First-principles data

Formula  Symmetry  System  Method  Remark  Result
NbSi₂  P6₂22  vacancy-mediated Zn diffusion, substitutional on the Si site, paired with V_Si  PBEsol on r2SCAN geometries  the same calculation in r2SCAN missed its lab check  activation energy for diffusion with a frozen-in vacancy concentration 0.82 eV
bixbyite (Ia-3) In₂O₃ with a hydroxylated (111) face carrying bridging OH at an areal density of 3.4 nm⁻²  -  surface In atom (bonded to 5 O, and to O of the adsorbate; 1.4 Å below the adsorbate-free surface's top heavy atom; one of 2 alike) beside the adsorbed product of the step OH* + MeOH → OMe* + H2O, areal coverage of 0.56 per square nanometer  r2SCAN ΔSCF on r2SCAN+rVV10 geometries  its calibration, in a metal, may not carry over; the product may have lower forms  EB(In 3d5/2) (adsorbate-free surface E_vac = 0, calibrated to one experimental line) 448.43 eV